Formula  Space group  Case  Method  Remark  Result
triclinic Ta₂Se₉  P1̄  neutral missing Se atom (v_Se) (site 4 of 9), Ta-rich case, periodic cell with 44 atoms  rVV10  doubtful: the cell, or its vacuum, may be too small for this result  formation energy E_f 0.04 eV
zircon-type LuVO4  I41/amd  (100) surface, 7.0 Å film  HISS+SOC  -  VBM depth below vacuum 9.18 eV
AlOCl  Pca21  sheet, 2 layers  r2SCAN+D3(BJ)  -  hole effective mass (harmonic mean over directions) 1.390 m₀
orthorhombic ZnPd₄La  Cmmm  neutral missing Zn atom (v_Zn), 36-atom simulation cell  r2SCAN+SOC  -  electronic DOS in a window of about ±0.4 eV centered on the Fermi energy 0.377 states/eV per atom
tetragonal Ir₃Ru  P4/mmm  -  r²SCAN  -  cell volume per atom 14.0 Å3/atom
trigonal Co₇Fe₅  P3m1  Co-site Mn (Mn_Co) (site 7 of 7), 14.3% Mn doping  r²SCAN  -  electronic DOS in a window of about ±0.4 eV centered on the Fermi energy 0.912 states/eV per atom; DOS spin polarization near E_F -69.13 %; total spin moment per cell 28.29 Bohr magnetons; largest local magnetic moment (spin contribution) 3.439 Bohr magnetons
hexagonal zirconium monophosphide  P6₃/mmc  P-site B (B_P) (site 1 of 2), site fraction 1/16  r²SCAN  -  electronic DOS in a window of about ±0.4 eV centered on the Fermi energy 0.313 states/eV per atom
tetragonal La₂MgSiO₆  I4/m  (100) facet, film thickness 8.0 Å  HSE  -  VBM depth below vacuum 6.91 eV